Calculated properties

When Li2MgTiO4 (I-4) is calculated with r²SCAN, the average volume per atom is 11.3 Å³ per atom.

We ran r²SCAN on ZrTa2Tc2Os (P4mm) and found that its average volume per atom is 16.5 Å³ per atom.

When Sc(N3)Cl2 (P-1) is calculated with r²SCAN+rVV10, the average volume per atom is 18.7 Å³ per atom.

When Ti2GeC MAX phase is calculated with PBEsol, the average volume per atom is 13.0 Å³ per atom.